| Formula | Case | Method | Remark | Electric quadrupole coupling constant C_Q of the O-17 nucleus [MHz] | Electric field gradient asymmetry parameter |
|---|---|---|---|---|---|
| amorphous InGaZnO4 | O atom (bonded to 1 In, 1 Ga and 2 Zn; 3.23 Å from the defect) at interstitial H (charge +1; as a hydroxyl; nearest metals Ga at 2.4 Å, Zn at 2.5 Å, Zn at 2.7 Å, Zn at 2.8 Å and Ga at 2.9 Å) | r2SCAN | such values missed their lab check; a learned potential made the glass; includes a lasting rearrangement of the glass | -3.13 | 0.39 |